Task: estimate the r²SCAN+rVV10 result for AgGeTe2 (space group #31).
Answer: perceptual lightness L* 67, color coordinate a* 1, CIELAB yellow-blue coordinate b* 3 and C* (CIELAB color) 3

Q: What does r²SCAN give for ScCu2Al2 (space group I4/mmm)?
A: The perceptual lightness L* is 78, the color coordinate a* is 2, the CIELAB yellow-blue coordinate b* is 4 and the C* (CIELAB color) is 5.

Q: What does r²SCAN give for Au6Zn8Ga (space group R-3)?
A: The perceptual lightness L* is 84, the color coordinate a* is 2, the CIELAB yellow-blue coordinate b* is 1 and the C* (CIELAB color) is 3.

Task: estimate the r²SCAN result for Ti4AsN3 (space group #194).
Answer: perceptual lightness L* 85, color coordinate a* -1, CIELAB yellow-blue coordinate b* 10 and C* (CIELAB color) 10